Crystal & Case & Method & Remark & Surface energy γ [J m-2] \\
\hline
the (110) surface of non-polar orthorhombic (Pbcn) Hf0.5Zr0.5O2 & with water at a chemical potential of -1.0 eV from a free molecule's energy at 0 K, lowest termination found & r2SCAN+rVV10 & this method missed its lab check & 0.90 \\